{"formula": "a-SiO2 (4.1 OH/nm²)", "case": "tetrakis(ethylmethylamido)hafnium adsorbed on a full inhibitor layer of butylphosphonic acid (bound by BuPO3H2 + OH* → PC4H10O3* + H2O; 3.4 per nm²), 1.45 nm² of surface per supercell", "xc": "optB88-vdW//r²SCAN+rVV10", "remark": "not checked against measurements; one patch of a glass that a learned potential made; the slab has a lower form", "molecular adsorption energy (negative if bound) [eV]": -1.38}